DFT results

* Sc5S7 (scandium sulfide) (C2/m), O_i center: DFT-r2SCAN binding energy of one added O atom 2.92 eV, volume that one added O atom takes up 13.8 Å³, change of the cell's net moment with one O atom added 0.00 μB
* intermetallic Pd5Cd2Tl (I4/mmm), O_i center: DFT-r2SCAN binding energy of one added O atom -0.41 eV, volume that one added O atom takes up 12.9 Å³, change of the cell's net moment with one O atom added 0.00 μB
* CdZn4Te4S (Imm2), O_i center: r²SCAN+rVV10 binding energy of one added O atom 0.53 eV, volume that one added O atom takes up 10.6 Å³, change of the cell's net moment with one O atom added 0.00 μB
* Hf3ZrN (hafnium zirconium nitride) (Cm), O_i center: DFT-r2SCAN binding energy of one added O atom 5.73 eV, volume that one added O atom takes up -0.2 Å³, change of the cell's net moment with one O atom added 0.00 μB
* Mg2Ga2O5 (magnesium gallium oxide) (Pbcm), O_i center: DFT-r2SCAN binding energy of one added O atom -0.08 eV, volume that one added O atom takes up 16.9 Å³, change of the cell's net moment with one O atom added 0.00 μB
* HgCd3Te4 (mercury cadmium telluride) (I-42m), O_i center: DFT-r2SCAN binding energy of one added O atom 0.13 eV, volume that one added O atom takes up 13.0 Å³, change of the cell's net moment with one O atom added 0.00 μB
* intermetallic Ta6Al7 (R-3m), O_i center: DFT-r2SCAN binding energy of one added O atom 2.48 eV, volume that one added O atom takes up 9.4 Å³, change of the cell's net moment with one O atom added 0.00 μB
* Zr5CuSb3 (zirconium copper antimonide) (P63/mcm), O_i center: DFT-r2SCAN binding energy of one added O atom 2.69 eV, volume that one added O atom takes up 9.2 Å³, change of the cell's net moment with one O atom added 0.00 μB
* InZr4N3 (P63/mmc), interstitial O: DFT-r2SCAN binding energy of one added O atom 3.13 eV, volume that one added O atom takes up 9.8 Å³, change of the cell's net moment with one O atom added 0.00 μB
* Pd13B2 (palladium boride) (P-1), O_i center: DFT-r2SCAN binding energy of one added O atom -0.42 eV, volume that one added O atom takes up 12.5 Å³, change of the cell's net moment with one O atom added 0.00 μB
* BaCu10P4 (barium copper phosphide) (C2/m), O_i center: DFT-r2SCAN binding energy of one added O atom 2.10 eV, volume that one added O atom takes up 13.2 Å³, change of the cell's net moment with one O atom added 0.00 μB
* Zr6P2O (C2/m), O_i center: DFT-r2SCAN binding energy of one added O atom 5.94 eV, volume that one added O atom takes up -0.2 Å³, change of the cell's net moment with one O atom added 0.00 μB
* Zn3N2 (Ia-3), interstitial O: DFT-r2SCAN binding energy of one added O atom 0.36 eV, volume that one added O atom takes up 7.4 Å³, change of the cell's net moment with one O atom added 0.00 μB
* intermetallic Fe5Al (C2/m), O_i center: DFT-r2SCAN binding energy of one added O atom 1.76 eV, volume that one added O atom takes up 8.8 Å³, change of the cell's net moment with one O atom added 1.06 μB
* Hf3GaC (hafnium gallium carbide) (Cmcm), O_i center: DFT-r2SCAN binding energy of one added O atom 4.55 eV, volume that one added O atom takes up 6.5 Å³, change of the cell's net moment with one O atom added 0.00 μB
* Ni3B (nickel boride) (Pnma), O_i center: DFT (LDA) binding energy of one added O atom -0.15 eV, volume that one added O atom takes up 7.9 Å³, change of the cell's net moment with one O atom added 0.00 μB
* intermetallic Ta3W (Immm), O_i center: DFT-r2SCAN binding energy of one added O atom 3.40 eV, volume that one added O atom takes up 6.2 Å³, change of the cell's net moment with one O atom added 0.00 μB
* Hf4N5 (hafnium nitride) (I4/m), O_i center: DFT-r2SCAN binding energy of one added O atom 0.42 eV, volume that one added O atom takes up 15.0 Å³, change of the cell's net moment with one O atom added 0.00 μB
* Ti3SiN2 (P63/mmc), O_i center: DFT-r2SCAN binding energy of one added O atom 2.61 eV, volume that one added O atom takes up 4.5 Å³, change of the cell's net moment with one O atom added 0.00 μB
* Fe23O25 (P-1), interstitial O: r²SCAN+U binding energy of one added O atom 0.45 eV, volume that one added O atom takes up 23.7 Å³, size of the change of volume on adding one O atom 23.69 Å³
* HfZr2C2 (hafnium zirconium carbide) (C2/c), O_i center: DFT-r2SCAN binding energy of one added O atom 6.19 eV, volume that one added O atom takes up -2.8 Å³, change of the cell's net moment with one O atom added 0.00 μB
* schafarzikite (FeSb2O4), O_i center: r²SCAN+U binding energy of one added O atom 1.27 eV, volume that one added O atom takes up -11.1 Å³, change of the cell's net moment with one O atom added 2 μB, size of the change of volume on adding one O atom 11.06 Å³
* Zr4N3 (zirconium nitride) (C2/m), O_i center: DFT-r2SCAN binding energy of one added O atom 5.18 eV, volume that one added O atom takes up -0.6 Å³, change of the cell's net moment with one O atom added 0.00 μB
* TiPt6Ga (P4/mmm), interstitial O: DFT-r2SCAN binding energy of one added O atom -1.00 eV, volume that one added O atom takes up 13.0 Å³, change of the cell's net moment with one O atom added 0.00 μB